| crystal | space group | case | method | remark | result |
|---|---|---|---|---|---|
| CuAl0.9Sc0.1O2 | R-3m | random solid solution | DFT-r2SCAN | - | average volume per atom 10.2 Å³/atom |
| K2PdS2 | Immm | (001) surface, ending in K over PdS2, from the bulk band edges | DFT-r2SCAN | - | valence band maximum below the vacuum level 2.44 eV |
| alpha-FeP4 | P21/c | Se on P's site, site 4e at 0.07 0.72 0.86, in the growth that favours it most | r2SCAN with HSE06 band edges | further charges may be stable | ΔE_f(q = +1) with the Fermi energy at the VBM -0.19 eV; ΔE_f(q = 0) with the Fermi energy at the VBM 1.73 eV |
| tetragonal LaBi2O4I | P4/mmm | (102) surface plane, terminated by O over O and LaBi2I | DFT-r2SCAN | - | γ_surf 0.49 J/m2 |
| orthorhombic AgCuS (silver copper sulfide) | Pnma | Mg replacing Cu (MgCu), in the growth that favours it most | r2SCAN with HSE06 band edges | further charges may be stable | ΔE_f(q = +1) with the Fermi energy at the VBM 0.94 eV; ΔE_f(q = -1) with the Fermi energy at the VBM 3.08 eV |
| monoclinic SrMgP3O2N5 | P2_1/c | antisite Mg on the Sr sublattice (MgSr), in the growth that favours it most | r2SCAN with HSE06 band edges | - | formation energy with the Fermi level at midgap 1.08 eV |
| orthorhombic Ba2CoO4 | Pnma | (100) surface plane, terminated by O (out of BaO) over Ba (out of BaO) and Ba | r2SCAN+U | - | site-projected magnetic moment of the outermost O atoms 0.15 μB; site-projected magnetic moment of the outermost Co atoms 2.11 μB |
| Ga0.75Mo0.25P | F-43m | random alloy | DFT-r2SCAN | - | average volume per atom 20.2 Å³/atom |
| ferroelectric orthorhombic hafnia | - | complex formed by F replacing O and La replacing Hf (FO–LaHf) | DFT-HSE06 | shallow levels aren't counted | minimum stable defect charge q -2 e |
| triclinic Ti2O(PO4)2 | P-1 | vacant Ti site (VTi), site 2i at 0.14 0.38 0.31 | r2SCAN with HSE06 band edges | - | unpaired electron count at charge -4 0.00 |
| orthorhombic Bi2WO6 (bismuth tungstate) | Aea2 | (100) surface plane, terminated by a half-occupied layer of O over O, Bi, W, Bi, O and 4 O, from the bulk band edges | DFT-r2SCAN | - | valence band maximum below the vacuum level 6.99 eV |
| monoclinic B2S2O9 | C2 | neutral vacant B site (VB), B-rich | r2SCAN+rVV10 | - | ΔE_f without atomic relaxation 11.25 eV; ΔM_net 1 μB |
| hexagonal V4GaAlN2 | P-6m2 | (10-10) surface plane, terminated by Al (out of V2Al) over 2 V (out of V2Ga) and 2 N | DFT-r2SCAN | - | workfunction 3.96 eV |
| cubic ordered Cd0.25Zn0.75S | P-43m | Li replacing Cd (LiCd) | r2SCAN with HSE06 band edges | further charges may be stable | (+1/-1) level relative to the valence band maximum 0.29 eV; (+1/-1) level's depth below the conduction band minimum 2.65 eV |
| BeO | P42/mnm | O vacancy, in the growth that favours it most | r2SCAN with HSE06 band edges | further charges may be stable | formation energy with the Fermi level at midgap 1.93 eV |
| Pd2Si | Pnma | (210) surface, ending in Si over Pd | DFT-r2SCAN | - | tensile surface stress τ averaged over in-plane directions 2.3 N/m |
| orthorhombic RhGeTe | Pbca | vacant Te site (VTe) | r2SCAN with HSE06 band edges | further charges may be stable | (+2/+1) level relative to the valence band maximum 0.34 eV; (+2/+1) level's depth below the conduction band minimum 0.32 eV |
| Ca2PtSnO6 | P21/c | Pt on Sn's site | r2SCAN with HSE06 band edges | - | (+1/0) level relative to the valence band maximum 0.11 eV; (+1/0) level's depth below the conduction band minimum 2.64 eV; (0/-1) level relative to the valence band maximum 2.37 eV; (0/-1) level's depth below the conduction band minimum 0.39 eV; (-1/-2) level relative to the valence band maximum 2.71 eV; (-1/-2) level's depth below the conduction band minimum 0.05 eV |
| rhombohedral Nb6Zn7 | R-3m | dilute Ba impurity | DFT-r2SCAN | it replaces Nb | enthalpy of solution at saturation 3.61 eV; volume change ΔV 16.2 Å³ per solute atom |
| Zn2OS | I-42d | V on Zn's site | DFT-HSE06 | - | (+2/+1) level relative to the valence band maximum 0.52 eV; (+2/+1) level's depth below the conduction band minimum 2.03 eV; (+1/0) level relative to the valence band maximum 2.44 eV; (+1/0) level's depth below the conduction band minimum 0.12 eV |
| chalcopyrite Ga0.5Al0.5As | - | vacant As site (VAs), in the growth that favours it most | r2SCAN with HSE06 band edges | further charges may be stable | ΔE_f(q = +3) with the Fermi energy at the VBM 1.98 eV; ΔE_f(q = +2) with the Fermi energy at the VBM 2.16 eV; ΔE_f(q = +1) with the Fermi energy at the VBM 2.24 eV; ΔE_f(q = 0) with the Fermi energy at the VBM 3.27 eV; ΔE_f(q = -1) with the Fermi energy at the VBM 4.17 eV; ΔE_f(q = -2) with the Fermi energy at the VBM 5.99 eV |
| V0.75Hf0.25B2 | P6/mmm | random solid solution | DFT-r2SCAN | - | formation enthalpy -0.78 eV/atom |
| tetragonal ZrSiO4 (zirconium silicate) | I4_1/amd | (101) surface plane, terminated by Zr over 2 O | DFT-r2SCAN | - | γ_surf 1.69 J/m2 |
| orthorhombic C19H20O | Cmc2_1 | vacant H site (VH), site 8b at 0.09 0.03 0.13 | r2SCAN+rVV10 with HSE06 band edges | - | unpaired electron count at charge +1 0.00; unpaired electron count at charge 0 1; unpaired electron count at charge -1 0.00 |